Within r2SCAN, Ru segregated at the Σ9 (221)[1-10] symmetric tilt grain boundary in fcc Rh (substitutional at the most open Rh site, one solute per 0.87 nm²) (remark: this method missed its lab check) is found to have a segregation energy relative to a substitutional site in bulk Rh (negative = favorable segregation) of 0.08 eV. Within TASK, O interstitial near the amorphous HfO2/amorphous In2O3 interface (1.7 Å into the amorphous HfO2 from interface 2, bonded to 2 In + 1 O at charge +2, bonded to 2 Hf + 1 In at charge -2) (remark: one site in one model; not converged with the cell's size; its depth differs with its charge; the same calculation in HSE06 missed its lab check) is found to have an ε(+2/0) − E_VBM, a-In2O3 of 0.70 eV. Within HSE06, Ga on Si's site next to P on Si's site in alpha-quartz SiO2 (P3221) (charge +1, spin 1/2, about C1 symmetry, nucleus: O with 1 Si at 1.69 Å and 1 Ga at 1.92 Å, with the most spin) (remark: HSE06, which gave the structure, may spread the hole too far) is found to have a PAW-sphere p spin population of the atom of 0.656 electrons. Within r²SCAN on r²SCAN+rVV10 geometries, a surface N atom (bonded to 5 Ti, and to Al of the adsorbate; level with the adsorbate-free surface's top heavy atom) beside the adsorbed product of the step AlEt3 → AlEt2* + Et* on bare TiN (100) substrate (coverage = 0.86/nm2) (remark: the product may have lower forms) is found to have a ground-state Bader charge of N of -2.04 e and a Bader charge on N in the core-hole state, including the charge of the hole of -1.63 e. Within HSE06 ΔSCF on r²SCAN+rVV10 geometries, a Hf atom (in C6H16HfN2; bonded to 2 N, and to 3 O of the surface) of the adsorbed product of the step O-H* + O-Hf(NEtMe)3* → (O)2Hf(NEtMe)2* + HNEtMe (earlier: Hf(NEtMe)4 binds at O-H and loses NEtMe as HNEtMe) on ZrO2(001) (monoclinic, hydroxylated, bridging OH at 7.5 nm⁻²) (coverage = 0.93/nm2) (remark: not checked against measurements; the product may have lower forms; less sure for a transition metal in a compound) is found to have a Hf 4f7/2 core-level shift with respect to Hf bound to 4 N in gas-phase TEMAH of 0.56 eV. Within PW6B95-D3(BJ)//ωB97X-D3(BJ), the pre-reaction complex of the gas-phase protolysis Nb(OH)3F2 + H2O → Nb(OH)4F + HF (spin singlet) (remark: not checked against measurements) is found to have a ΔH_298 with respect to the isolated reactants of -47.7 kJ/mol. A complex of Hf-site Sc and an O vacancy in ordered Hf0.5Zr0.5O2 (Pc) (polar orthorhombic phase, Hf and Zr in alternate (001) planes, charge 0, spin 1/2, on the O site with 2 Hf and 1 Zr at a mean 2.11 Å, about C1 symmetry, nucleus: Zr with 6 O at 2.02 to 2.22 Å, with the most spin) was studied in PBEsol on HSE06 geometries (remark: the isotropic part is numerically unsure by about 3 MHz; the isotropic part lacks core polarization), where its isotropic hyperfine parameter a for zirconium-91 equals -73.7 MHz. Within PBEsol ΔSCF on r²SCAN+rVV10 geometries, a C atom (bonded to H and 2 C, and to Mo of the surface; C-C 1.44 to 1.47 Å, C-surface Mo 2.17 Å; one of 3 alike) of intact adsorbed NiCp2 on clean Mo(110) surface (coverage = 0.89/nm2) (remark: not checked against measurements; partly dissociated, with a bond stretched by over 18%; at best metastable, as a reacted form is lower) is found to have a shift in C 1s core ionisation energy (binding energy plus adsorbate-free surface work function) relative to carbon attached to 4 H in CH4 gas of -2.06 eV. Within LAK on r²SCAN geometries, an O atom (bonded to 1 In and 2 Ga; 3.14 Å from the defect) at an O vacancy holding one H (charge -1; as H on metal; the missing O was bonded to 1 In, 2 Ga and 1 Zn; nearest metals Zn at 1.9 Å, Ga at 1.9 Å, In at 2.5 Å, Ga at 2.9 Å and Ga at 3.1 Å) in InGaZnO4 (amorphous) (remark: such values missed their lab check; a learned potential made the glass; it may ionize in a larger cell; metals trap two of the electrons, and in HSE06 such forms are almost never as stable as charge +1; includes a lasting rearrangement of the glass) is found to have an oxygen-17 quadrupolar coupling C_Q of 5.32 MHz. the wet-chemical oxidation of the Ge-Ge bond in a Ge(GeH3)2(OH)-GeH3 cluster representing germanium by aqueous ClO⁻ (oxidation by a one-step mechanism, 1 mol dm⁻³ etchant, 3 explicit water molecules added) was studied in LC-ωPBE-D3(BJ)/SMD//B3LYP-D4 (remark: this method missed its lab check; the change with temperature is unreliable; only the oxidant's O transfer was searched, and its Cl transfer may be much faster; ωB97M-V's barriers for Ge and SiGe are far above those from measured etch rates), where its log10 of the pseudo-first-order Eyring rate constant per bond in s⁻¹ at 80 °C and 1 mol/L etchant equals -5.6. an extra Ag atom in amorphous La2Si2O7 (Fermi level at mid-gap) was studied in r2SCAN (remark: not checked against measurements; a learned potential made the glass), where its energetically favored charge state equals 1 e. Within r²SCAN+rVV10, polar o-phase (Pca21) Hf0.5Zr0.5O2(001) with RuAl(110) top and bottom contacts shorted together (N = 8 cation planes, ordered alloy, CsCl-type RuAl electrodes strained to the film, abrupt, single domain, P zero in cubic fluorite, 1/2 extra H per outermost cation at the top interface, P pointing away from the bottom interface) (remark: not checked against measurements) is found to have a zero-field OOP polarization of the mid-film geometry (ref. cubic fluorite) of 56.5 μC/cm2, a D (mid-film) of 57.2 μC/cm2, an εzz at the film center (relative to bulk at the same in-plane lattice) of -0.2 % and an average out-of-plane polar cation–anion displacement in the bulk of 0.29 Å. P in place of Cu at a Σ5 symmetric tilt grain boundary in FCC Cu (boundary plane (310), tilt axis [001]) (one P atom per 0.20 nm² of GB area, tension normal to the GB at 0 K, lateral lattice parameters fixed, 40-site bicrystal, minimum width 3.6 Å, GB spacing 12 Å) was studied in r2SCAN (remark: not checked against measurements; usually a few % past an instability), where its peak normal stress σ_max in an ab initio tensile test equals 12.2 GPa. A free-standing 0.42 nm thick (111) film of OsSi (Pm-3m) (5 atomic layers, both faces Si-terminated, 300 K, current along [10-1]) was studied in PBEsol + non-self-consistent spin-orbit coupling on rescaled r²SCAN geometries (remark: not checked against measurements), where its Sharvin conductance per width GSh/W at a Fermi-level offset of -0.2 eV equals 3.15 G₀/nm, its Sharvin conductance per width GSh/W at a Fermi-level offset of -0.1 eV equals 3.85 G₀/nm, its Sharvin conductance per width GSh/W at a Fermi-level offset of +0.1 eV equals 3.96 G₀/nm and its Sharvin conductance per width GSh/W at a Fermi-level offset of +0.2 eV equals 3.38 G₀/nm. Within HISS, Sn-site Tc in tetragonal rutile SnO2 (μ_tot(q = +1) = 2 μB, μ_tot(q = 0) = 3 μB) (remark: such values missed their lab check) is found to have an emission linewidth at 0 K for electron capture by the +1 charge state of 0.60 eV and a 0 K emission peak width (FWHM) for capture of a VBM hole by the 0 charge state of 0.53 eV. Within HSE06 on r²SCAN geometries, As-site-doped AlAs (F-43m) with 3.4×10²⁰ Te atoms per cm³ (1.56% of that sublattice) (periodic dopants in charge state q = 0, undoped lattice parameters from r2SCAN, w/o SOC) (remark: not checked against measurements) is found to have a ratio of free-electron concentration to dopant concentration of 1 and a theoretical band gap Eg of the undoped host of 2.086 eV. EtOH adsorbed on bare Si(111), with adatoms and rest atoms (2×2) (undissociated, 0.65 molecules/nm²) was studied in r²SCAN+rVV10, where its surface distortion energy equals 0.06 eV, its ΔE_def of the adsorbate equals 0.07 eV, its adsorbate-surface interaction energy relative to the deformed fragments equals -0.80 eV and its dispersion component of the adsorption energy from the nonlocal correlation functional equals -0.18 eV. An O atom (bonded to 5 Zn; 3.61 Å from the defect) at interstitial H (charge +1; as a hydroxyl; nearest metals Zn at 2.4 Å, Zn at 2.5 Å, In at 2.7 Å, In at 2.7 Å and Zn at 3.0 Å) in a-InZnO (In:Zn = 1:2) was studied in LAK on r²SCAN geometries (remark: such values missed their lab check; a learned potential made the glass), where its oxygen-17 quadrupolar coupling C_Q equals 2.87 MHz. Within r²SCAN+rVV10, a gain peak (mostly the antisymmetric N-H stretch of weakly hydrogen-bonded NH2 bonded to Si) in the infrared difference spectrum (after less before, reacting groups only, field normal to the surface, 20 cm-1 line width) of the step N-H* + SiPh(OMe)3 → N-SiPh(OMe)2* + MeOH on β-Si3N4(0001) with 6.0 NH2/nm² and 6.0 NH/nm² (in-plane cell area of 1.5 nm²) (remark: not checked against measurements; the product may have lower forms) is found to have a height-matched single-line IR intensity gained per simulation cell of 13 km/mol. Within r2SCAN, an O atom (bonded to 1 In, 1 Ga and 1 Zn at 1.84 to 2.18 Å) in amorphous In-Ga-Zn oxide (In:Ga:Zn = 2:1:3) (defect-free, quenched sample 7) (remark: such values missed their lab check; a learned potential made the glass) is found to have an oxygen-17 quadrupolar coupling C_Q of -4.21 MHz and a quadrupole asymmetry parameter η of 0.42. O2 on the GaN(0001) surface with three Cl atoms per four top-layer Ga (undissociated, 0.95 molecules/nm²) was studied in r²SCAN+rVV10 (remark: not checked against measurements; the slab has an unscreened polarization field), where its adsorption energy, negative when adsorption is favourable equals -0.11 eV. An O atom (bonded to 3 Ga at 1.83 to 1.89 Å) in amorphous In-Ga-Zn oxide (In:Ga:Zn = 3:2:1) (defect-free, quenched sample 5) was studied in r2SCAN (remark: such values missed their lab check; a learned potential made the glass), where its oxygen-17 quadrupolar coupling C_Q equals 5.18 MHz and its quadrupole asymmetry parameter η equals 0.18. An In atom (bonded to 6 O; 3.45 Å from the defect) at an O vacancy holding two H (charge +2; as one H on metal and a hydroxyl; the missing O was bonded to 2 In, 1 Ga and 1 Zn; nearest metals In at 2.2 Å, Zn at 2.2 Å, In at 2.3 Å, Ga at 2.3 Å and In at 3.4 Å) in a-In–Ga–Zn–O with cation ratio In:Ga:Zn = 5:1:3 was studied in HSE06 on r²SCAN geometries (remark: such values missed their lab check, which had only other elements; a learned potential made the glass; the sign means little, as η is near 1), where its ¹¹⁵In NMR quadrupolar coupling parameter C_Q equals 186 MHz. A complex of B-site C and N-site C in h-BN (P6_3/mmc) (at the measured lattice, charge -1, spin 1/2, about C2v symmetry, nucleus: C with 1 C at 1.40 Å and 2 B at 1.48 Å, part of the defect, 1.4 Å from the atom with the most spin) was studied in r²SCAN on HSE06 geometries (remark: in a test radical the isotropic part was over 25% off the all-electron value), where its carbon-13 contact hyperfine coupling equals -27.4 MHz and its b(¹³C) (where A∥ = a + 2b) equals 1.38 MHz.